First-principles data

chalcopyrite BeGeN2 / DFT (r2SCAN) / ionisation energy of a hydrogen-like donor: 72.1 meV / effective donor Bohr radius aD: 10.9 Å / effective static dielectric constant seen by a point charge: 9.1
PdSO3 (P21/m) / r2SCAN+rVV10 / ionisation energy of a hydrogen-like donor: 285.3 meV / effective donor Bohr radius aD: 3.82 Å / effective static dielectric constant seen by a point charge: 6.6
Cd2ZnSe3 (Cc) / DFT (r2SCAN) / ionisation energy of a hydrogen-like donor: 14.8 meV / effective donor Bohr radius aD: 48.2 Å / effective static dielectric constant seen by a point charge: 10.0
Zn3BeSe4 (P-43m) / DFT (r2SCAN) / ionisation energy of a hydrogen-like donor: 28.7 meV / effective donor Bohr radius aD: 27.7 Å / effective static dielectric constant seen by a point charge: 9.0
Ga8SbAs7 (F-43m) / DFT (r2SCAN) / ionisation energy of a hydrogen-like donor: 2.8 meV / effective donor Bohr radius aD: 178.8 Å / effective static dielectric constant seen by a point charge: 14.3
PmTiSbO6 (P312) / DFT (r2SCAN) / ionisation energy of a hydrogen-like donor: 70.1 meV / effective donor Bohr radius aD: 5.07 Å / effective static dielectric constant seen by a point charge: 20.6
BaLa2O4 (Pnma) / DFT (r2SCAN) / ionisation energy of a hydrogen-like donor: 28.9 meV / effective donor Bohr radius aD: 8.8 Å / effective static dielectric constant seen by a point charge: 27.9
Hg2GeTe4 (I-4) / r2SCAN+rVV10 / ionisation energy of a hydrogen-like donor: 2.4 meV / effective donor Bohr radius aD: 156.2 Å / effective static dielectric constant seen by a point charge: 18.9
Mg3CdSe4 (Pmn21) / r2SCAN+rVV10 / ionisation energy of a hydrogen-like donor: 58.3 meV / effective donor Bohr radius aD: 17.0 Å / effective static dielectric constant seen by a point charge: 7.3
AgMg2InTe4 (I-42m) / r2SCAN+rVV10 / ionisation energy of a hydrogen-like donor: 29.2 meV / effective donor Bohr radius aD: 27.7 Å / effective static dielectric constant seen by a point charge: 8.9
Hg2GeSiP4 (I-4) / DFT (r2SCAN) / ionisation energy of a hydrogen-like donor: 4.1 meV / effective donor Bohr radius aD: 102.0 Å / effective static dielectric constant seen by a point charge: 17.4
luzonite-type InGa3P4 / DFT (r2SCAN) / ionisation energy of a hydrogen-like donor: 15.6 meV / effective donor Bohr radius aD: 38.9 Å / effective static dielectric constant seen by a point charge: 11.9
chalcopyrite BeGeAs2 / r2SCAN+rVV10 / ionisation energy of a hydrogen-like donor: 30.0 meV / effective donor Bohr radius aD: 19.7 Å / effective static dielectric constant seen by a point charge: 12.1
HgCd3S4 (P-43m) / r2SCAN+rVV10 / ionisation energy of a hydrogen-like donor: 13.3 meV / effective donor Bohr radius aD: 47.5 Å / effective static dielectric constant seen by a point charge: 11.4
Sr2SeS (R-3m) / r2SCAN+rVV10 / ionisation energy of a hydrogen-like donor: 78.9 meV / effective donor Bohr radius aD: 9.0 Å / effective static dielectric constant seen by a point charge: 10.2
CaRhAgH6 (F-43m) / DFT (r2SCAN) / ionisation energy of a hydrogen-like donor: 92.44 meV / effective donor Bohr radius aD: 7.5 Å / effective static dielectric constant seen by a point charge: 10.7
CsNa2PS4 (I-42m) / DFT (r2SCAN) / ionisation energy of a hydrogen-like donor: 367.6 meV / effective donor Bohr radius aD: 3.4 Å / effective static dielectric constant seen by a point charge: 6.5
Hg3In2Se3S3 (R3) / r2SCAN+rVV10 / ionisation energy of a hydrogen-like donor: 5.4 meV / effective donor Bohr radius aD: 76.5 Å / effective static dielectric constant seen by a point charge: 17.5
NaBa3TaO6 (R-3c) / DFT (r2SCAN) / ionisation energy of a hydrogen-like donor: 68.7 meV / effective donor Bohr radius aD: 5.5 Å / effective static dielectric constant seen by a point charge: 19.6
Mg2GaPN4 (Pmn2_1) / DFT (r2SCAN) / ionisation energy of a hydrogen-like donor: 69.6 meV / effective donor Bohr radius aD: 11.9 Å / effective static dielectric constant seen by a point charge: 8.6
ZnBeTe2 (P-4m2) / r2SCAN+rVV10 / ionisation energy of a hydrogen-like donor: 49.6 meV / effective donor Bohr radius aD: 15.4 Å / effective static dielectric constant seen by a point charge: 9.4
AgZn3InS5 (P1) / DFT (r2SCAN) / ionisation energy of a hydrogen-like donor: 35.0 meV / effective donor Bohr radius aD: 23.1 Å / effective static dielectric constant seen by a point charge: 8.9
MgIn2SnN4 (I-42m) / DFT (r2SCAN) / ionisation energy of a hydrogen-like donor: 10.1 meV / effective donor Bohr radius aD: 61.5 Å / effective static dielectric constant seen by a point charge: 11.6
Be2SnGeP4 (I-4) / DFT (r2SCAN) / ionisation energy of a hydrogen-like donor: 42.0 meV / effective donor Bohr radius aD: 14.9 Å / effective static dielectric constant seen by a point charge: 11.3